## orthorhombic YMoB$_4$ (Pbam)
evGW0 results
calculated energy band gap: 0.40 eV
experimental value: band gap = 0.28 eV (resistivity vs temperature)

## monoclinic Ag$_2$TeS$_3$ (Cc)
HSE06 hybrid DFT results
calculated energy band gap: 1.97 eV

## triclinic nickel metavanadate (P$\bar{1}$)
r²SCAN+U+rVV10 results
calculated energy band gap: 2.17 eV

## triclinic NaSi$_3$BO$_8$ (P$\bar{1}$)
HSE06 hybrid DFT results
calculated energy band gap: 7.17 eV

## AgZnGaTe3 (Cm)
HSE06 hybrid DFT results
calculated energy band gap: 0.93 eV

## Ruddlesden–Popper Ba$_3$Zr$_2$O$_7$
QSGW results
calculated energy band gap: 6.49 eV

## K2GeSe3 (P-1)
r²SCAN+rVV10 results
calculated energy band gap: 2.03 eV

## scheelite-type barium tungstate
r²SCAN+U results
calculated energy band gap: 5.29 eV